## reaction AlH2(EtCp)* → AlH(EtCp)* + H* on Al/Ni-terminated NiAl(110)
harmonic transition-state theory on optB88-vdW//rev-vdW-DF2 results
remark: the same calculation in rev-vdW-DF2 missed its lab check on barriers; no saddle, as the path falls straight to the products
log10(k1/s⁻¹), forward step, T = 200 °C: 11.0
log10(k1/s⁻¹), forward step, T = 300 °C: 11.1
log10(k1/s⁻¹), forward step, T = 400 °C: 11.2
log10 of the site-normalized backward rate constant in s⁻¹ at unit coverages, 300 °C: 10.6
log10 of the reactive uptake coefficient per gas-surface collision at T = 300 °C: 0.0

## decomposition of surface-bound CH3C(N)CHO to surface-bound CH3C(CH)N and oxygen adatom on Cu(111)
harmonic transition-state theory on rev-vdW-DF2 results
remark: this method missed its lab check on barriers
log10(k1/s⁻¹), forward step, T = 200 °C: -8.5
log10(k1/s⁻¹), forward step, T = 300 °C: -4.8
log10(k1/s⁻¹), forward step, T = 400 °C: -2.2
log10 of the site-normalized backward rate constant in s⁻¹ at unit coverages, 300 °C: 3.9

## reaction CH2CHCH2* + O* → CH2CHCH* + OH* on the Ir(111) surface
harmonic transition-state theory on optB88-vdW//rev-vdW-DF2 results
remark: the same calculation in rev-vdW-DF2 missed its lab check on barriers; a lower path, on which other bonds change too, may exist
log10 of the forward rate constant in s⁻¹ at 200 °C, per site at unit coverages: -1.1
log10 of the forward rate constant in s⁻¹ at 300 °C, per site at unit coverages: 1.3
log10 of the forward rate constant in s⁻¹ at 400 °C, per site at unit coverages: 3.0
log10 of the site-normalized backward rate constant in s⁻¹ at unit coverages, 300 °C: 3.6

## decomposition of adsorbed CHNH to adsorbed CH and adsorbed NH on Ni/Si-terminated NiSi(111)
harmonic transition-state theory on RPBE//rev-vdW-DF2 results
log10(k1/s⁻¹), forward step, T = 200 °C: 2.8
log10(k1/s⁻¹), forward step, T = 300 °C: 4.7
log10(k1/s⁻¹), forward step, T = 400 °C: 6.0
log10 of the site-normalized backward rate constant in s⁻¹ at unit coverages, 300 °C: -0.3

## reaction PhEt* → cyclo[C(CHCH3)CHCHCHCHCH]* + H* on Mo(321), PhEt: ethylbenzene
harmonic transition-state theory on RPBE//rev-vdW-DF2 results
log10(k1/s⁻¹), forward step, T = 200 °C: 10.8
log10(k1/s⁻¹), forward step, T = 300 °C: 11.2
log10(k1/s⁻¹), forward step, T = 400 °C: 11.5
log10 of the site-normalized backward rate constant in s⁻¹ at unit coverages, 300 °C: 3.3
log10 of the reactive uptake coefficient per gas-surface collision at T = 300 °C: -0.1

## the reaction AlFI2* → AlFI* + I* on Al-terminated Al3Ti(110)
harmonic transition-state theory on r²SCAN+rVV10//rev-vdW-DF2 results
remark: the same calculation in rev-vdW-DF2 missed its lab check on barriers
log10(k1/s⁻¹), forward step, T = 200 °C: 10.1
log10(k1/s⁻¹), forward step, T = 300 °C: 10.5
log10(k1/s⁻¹), forward step, T = 400 °C: 10.8
log10 of the site-normalized backward rate constant in s⁻¹ at unit coverages, 300 °C: 12.0
log10 of the reactive uptake coefficient per gas-surface collision at T = 300 °C: 0.0

## the reaction Al(CH3)3Cl* → Al(CH3)2Cl* + CH3* on Al-terminated Al3Ta(110)
harmonic transition-state theory on r²SCAN+rVV10//rev-vdW-DF2 results
remark: the same calculation in rev-vdW-DF2 missed its lab check on barriers; an earlier saddle may be higher
log10(k1/s⁻¹), forward step, T = 200 °C: 8.7
log10(k1/s⁻¹), forward step, T = 300 °C: 9.4
log10(k1/s⁻¹), forward step, T = 400 °C: 10.0
log10 of the site-normalized backward rate constant in s⁻¹ at unit coverages, 300 °C: 3.4

## decomposition of adsorbed CH2CH to adsorbed CH2 and adsorbed CH on Al/Ir-terminated IrAl(110)
harmonic transition-state theory on optB88-vdW//rev-vdW-DF2 results
remark: the same calculation in rev-vdW-DF2 missed its lab check on barriers
log10(k1/s⁻¹), forward step, T = 200 °C: -1.0
log10(k1/s⁻¹), forward step, T = 300 °C: 1.5
log10(k1/s⁻¹), forward step, T = 400 °C: 3.2
log10 of the site-normalized backward rate constant in s⁻¹ at unit coverages, 300 °C: 7.4

## step Al(acac)I2_ads → AlI2_ads + acac_ads on the Al/Co-terminated CoAl(110) slab, acac: acetylacetonate
harmonic transition-state theory on rev-vdW-DF2 results
remark: this method missed its lab check on barriers; an adsorbate has partly split; the program warned about an electronic state; the barrier may be far too high, as the path may not begin at the reactant's lowest pose
log10(k1/s⁻¹), forward step, T = 200 °C: -4.6
log10(k1/s⁻¹), forward step, T = 300 °C: -1.8
log10(k1/s⁻¹), forward step, T = 400 °C: 0.1

## OH(a) → H(a) + O(a) dissociation step on the Rh(111) facet
harmonic transition-state theory on rev-vdW-DF2 results
remark: this method missed its lab check on barriers
log10(k1/s⁻¹), forward step, T = 200 °C: 4.3
log10(k1/s⁻¹), forward step, T = 300 °C: 5.8
log10(k1/s⁻¹), forward step, T = 400 °C: 6.9
log10 of the site-normalized backward rate constant in s⁻¹ at unit coverages, 300 °C: 2.9

## reaction Ru(tmm)(CO)3* → Ru(CO)3* + tmm* on Ru(0001) precovered with 3.1 tmm per nm², 1.59 nm² cell, tmm: trimethylenemethane
harmonic transition-state theory on optB88-vdW//rev-vdW-DF2 results
remark: the same calculation in rev-vdW-DF2 missed its lab check on clean surfaces' barriers; only an estimate, as no saddle converged; may be too fast, as any rise to the separated fragments isn't counted
log10(k1/s⁻¹), forward step, T = 200 °C: -19.9
log10(k1/s⁻¹), forward step, T = 300 °C: -14.9
log10(k1/s⁻¹), forward step, T = 400 °C: -11.4
log10(reaction probability per collision from the gas) at 300 °C, site blocking by the layer ignored: -26.5

## Al(C2H5)3F(a) → Al(C2H5)2F(a) + C2H5(a) at the Al-terminated RuAl(100) surface
harmonic transition-state theory on RPBE//rev-vdW-DF2 results
remark: no saddle, as the path falls straight to the products
log10(k1/s⁻¹), forward step, T = 200 °C: 5.6
log10(k1/s⁻¹), forward step, T = 300 °C: 6.3
log10(k1/s⁻¹), forward step, T = 400 °C: 6.9
log10 of the site-normalized backward rate constant in s⁻¹ at unit coverages, 300 °C: 4.7

## MoSi2(10-11) surface reaction SiCl3OH* → SiCl2OH* + Cl* (hexagonal crystal structure, Si-terminated slab)
harmonic transition-state theory on r²SCAN+rVV10//rev-vdW-DF2 results
remark: the same calculation in rev-vdW-DF2 missed its lab check on barriers
log10(k1/s⁻¹), forward step, T = 200 °C: 1.1
log10(k1/s⁻¹), forward step, T = 300 °C: 3.0
log10(k1/s⁻¹), forward step, T = 400 °C: 4.3
log10 of the site-normalized backward rate constant in s⁻¹ at unit coverages, 300 °C: -6.4
log10 of the reactive uptake coefficient per gas-surface collision at T = 300 °C: -9.1

## CH3CC* dissociation into CH3C* and C* on the Si-terminated Mo3Si(110) surface
harmonic transition-state theory on rev-vdW-DF2 results
remark: this method missed its lab check on barriers
log10(k1/s⁻¹), forward step, T = 200 °C: -2.8
log10(k1/s⁻¹), forward step, T = 300 °C: 0.0
log10(k1/s⁻¹), forward step, T = 400 °C: 2.0
log10 of the site-normalized backward rate constant in s⁻¹ at unit coverages, 300 °C: 7.1

## Mo(NH2)F(ad) → Mo(HF)(NH)(ad) step on the Mo/N termination of β-Mo2N(001)
harmonic transition-state theory on optB88-vdW//rev-vdW-DF2 results
remark: the same calculation in rev-vdW-DF2 missed its lab check on barriers
log10(k1/s⁻¹), forward step, T = 200 °C: -11.2
log10(k1/s⁻¹), forward step, T = 300 °C: -6.7
log10(k1/s⁻¹), forward step, T = 400 °C: -3.4
log10(k_rev/s⁻¹) at 300 °C: 10.1

## CHNH* → CNH* + H* on the Al-terminated θ-CuAl2(001) surface
harmonic transition-state theory on rev-vdW-DF2 results
remark: this method missed its lab check on barriers
log10(k1/s⁻¹), forward step, T = 200 °C: -2.1
log10(k1/s⁻¹), forward step, T = 300 °C: 0.5
log10(k1/s⁻¹), forward step, T = 400 °C: 2.4
log10 of the site-normalized backward rate constant in s⁻¹ at unit coverages, 300 °C: 8.1

## surface decomposition of CH3CH(O)CHN(CH2)CH2* to CH3CHCHN(CH2)CH2* + O* on the Si termination of NiSi2(111)
harmonic transition-state theory on RPBE//rev-vdW-DF2 results
log10(k1/s⁻¹), forward step, T = 200 °C: 1.3
log10(k1/s⁻¹), forward step, T = 300 °C: 3.5
log10(k1/s⁻¹), forward step, T = 400 °C: 5.0

## step in which adsorbed AlI3 and adsorbed RhCl3 react to give adsorbed AlClI3 and adsorbed RhCl2 on Al/Rh-terminated RhAl(110)
harmonic transition-state theory on optB88-vdW//rev-vdW-DF2 results
remark: the same calculation in rev-vdW-DF2 missed its lab check on barriers; close to its periodic image, so may depend on the cell's size; further bonds break past the saddle
log10 of the forward rate constant in s⁻¹ at 200 °C, per site at unit coverages: 10.6
log10 of the forward rate constant in s⁻¹ at 300 °C, per site at unit coverages: 10.8
log10 of the forward rate constant in s⁻¹ at 400 °C, per site at unit coverages: 10.9
log10 of the site-normalized backward rate constant in s⁻¹ at unit coverages, 300 °C: 6.3

## adsorbed WCl6 + adsorbed H → adsorbed WCl5 + adsorbed HCl on Si-terminated tetragonal WSi2(112)
harmonic transition-state theory on rev-vdW-DF2 results
remark: this method missed its lab check on barriers; only an estimate, as no saddle converged
log10 of the forward rate constant in s⁻¹ at 200 °C, per site at unit coverages: -0.3
log10 of the forward rate constant in s⁻¹ at 300 °C, per site at unit coverages: 1.9
log10 of the forward rate constant in s⁻¹ at 400 °C, per site at unit coverages: 3.5
log10 of the site-normalized backward rate constant in s⁻¹ at unit coverages, 300 °C: 3.2

## PO* → O* + P* on Co/Si-terminated CoSi(100)
harmonic transition-state theory on r²SCAN+rVV10//rev-vdW-DF2 results
remark: the same calculation in rev-vdW-DF2 missed its lab check on barriers; the energy of spin polarization is rev-vdW-DF2's; the slab's lower magnetic state isn't used
log10(k1/s⁻¹), forward step, T = 200 °C: 9.8
log10(k1/s⁻¹), forward step, T = 300 °C: 10.4
log10(k1/s⁻¹), forward step, T = 400 °C: 10.8
log10 of the site-normalized backward rate constant in s⁻¹ at unit coverages, 300 °C: 8.4

## CH2CHCH2NC* -> CH2CHCHNC* + H* on δ-Ni2Si(100) with Ni termination, in the b < a < c setting
harmonic transition-state theory on RPBE//rev-vdW-DF2 results
log10(k1/s⁻¹), forward step, T = 200 °C: 3.2
log10(k1/s⁻¹), forward step, T = 300 °C: 4.9
log10(k1/s⁻¹), forward step, T = 400 °C: 6.1
log10 of the site-normalized backward rate constant in s⁻¹ at unit coverages, 300 °C: 7.6

## reaction Ti(N(CH3)2)4* → Ti(CH3NCH2)(N(CH3)2)3* + H* on Si-terminated C54-TiSi2(111) precovered with 17.6 Ti per nm², 1.82 nm² cell
harmonic transition-state theory on optB88-vdW//rev-vdW-DF2 results
remark: the same calculation in rev-vdW-DF2 missed its lab check on clean surfaces' barriers; the program warned about an electronic state; the barrier may be too high, as the path starts above the reactants' lowest state; may be too fast, as any rise to the separated fragments isn't counted
log10(k1/s⁻¹), forward step, T = 200 °C: 7.7
log10(k1/s⁻¹), forward step, T = 300 °C: 8.4
log10(k1/s⁻¹), forward step, T = 400 °C: 9.0

## reaction Ru(acac)2* → Ru(CH3C(O)CC(CH3)O)(acac)* + H* on Ru/Si-terminated CsCl-type RuSi(110), acac: acetylacetonate
harmonic transition-state theory on r²SCAN+rVV10//rev-vdW-DF2 results
remark: the same calculation in rev-vdW-DF2 missed its lab check on barriers
log10(k1/s⁻¹), forward step, T = 200 °C: -8.4
log10(k1/s⁻¹), forward step, T = 300 °C: -4.7
log10(k1/s⁻¹), forward step, T = 400 °C: -2.0
log10 of the site-normalized backward rate constant in s⁻¹ at unit coverages, 300 °C: -2.0

## cyclo[CCCHCHCHCHCHCH](ad) → CHCHCHCHCCCHCH(ad) on IrSi(011) (Si-terminated, axes b < a < c)
harmonic transition-state theory on RPBE//rev-vdW-DF2 results
log10(k1/s⁻¹), forward step, T = 200 °C: 2.8
log10(k1/s⁻¹), forward step, T = 300 °C: 4.7
log10(k1/s⁻¹), forward step, T = 400 °C: 6.1
log10(k_rev/s⁻¹) at 300 °C: -0.9

## reaction Ta(N(CH3)2)4(NH2)* + H* → Ta(N(CH3)2)3(NH2)* + HN(CH3)2* on N-terminated ε-TaN(10-11)
harmonic transition-state theory on RPBE//rev-vdW-DF2 results
remark: a much lower path may exist
log10 of the forward rate constant in s⁻¹ at 200 °C, per site at unit coverages: -16.1
log10 of the forward rate constant in s⁻¹ at 300 °C, per site at unit coverages: -10.9
log10 of the forward rate constant in s⁻¹ at 400 °C, per site at unit coverages: -7.3
log10 of the site-normalized backward rate constant in s⁻¹ at unit coverages, 300 °C: -25.2

## reaction AlH(N(CH3)3)* → Al(N(CH3)3)* + H* on Al-terminated γ-TiAl(110)
harmonic transition-state theory on r²SCAN+rVV10//rev-vdW-DF2 results
remark: the same calculation in rev-vdW-DF2 missed its lab check on barriers; the slab's lower magnetic state isn't used
log10(k1/s⁻¹), forward step, T = 200 °C: 11.2
log10(k1/s⁻¹), forward step, T = 300 °C: 11.6
log10(k1/s⁻¹), forward step, T = 400 °C: 11.8
log10 of the site-normalized backward rate constant in s⁻¹ at unit coverages, 300 °C: 8.0

## surface decomposition of SiBrCl3* to SiCl3* + Br* on the Si termination of Mo5Si3(110)
harmonic transition-state theory on rev-vdW-DF2 results
remark: this method missed its lab check on barriers; DFT didn't follow the whole path
log10(k1/s⁻¹), forward step, T = 200 °C: 9.1
log10(k1/s⁻¹), forward step, T = 300 °C: 9.7
log10(k1/s⁻¹), forward step, T = 400 °C: 10.2
log10 of the site-normalized backward rate constant in s⁻¹ at unit coverages, 300 °C: -5.8
log10 of the reactive uptake coefficient per gas-surface collision at T = 300 °C: -3.4

## the reaction CCCH2CH(O)O* → CCCHCH(O)O* + H* on W(110)
harmonic transition-state theory on RPBE//rev-vdW-DF2 results
log10(k1/s⁻¹), forward step, T = 200 °C: 2.1
log10(k1/s⁻¹), forward step, T = 300 °C: 4.0
log10(k1/s⁻¹), forward step, T = 400 °C: 5.4
log10 of the site-normalized backward rate constant in s⁻¹ at unit coverages, 300 °C: 5.5

## surface step Co(CH2CHCH2)* + H* → Co* + CH3CHCH2* on the Co(0001) surface
harmonic transition-state theory on r²SCAN+rVV10//rev-vdW-DF2 results
remark: the same calculation in rev-vdW-DF2 missed its lab check on barriers
log10 of the forward rate constant in s⁻¹ at 200 °C, per site at unit coverages: 1.1
log10 of the forward rate constant in s⁻¹ at 300 °C, per site at unit coverages: 3.3
log10 of the forward rate constant in s⁻¹ at 400 °C, per site at unit coverages: 4.8
log10 of the site-normalized backward rate constant in s⁻¹ at unit coverages, 300 °C: 5.4